Calculated properties

Compound	Space group	Functional	ωp (E ∥ a) [eV]	Unscreened plasma frequency along b [eV]	ωp (E ∥ c) [eV]	Maximum directional plasma frequency ωp,max [eV]
Rh2CuSb	Fm-3m	r²SCAN+rVV10	5.11	5.11	5.11	5.11
Ba2RhCu	P63/mmc	r²SCAN+rVV10	1.76	1.76	2.51	2.51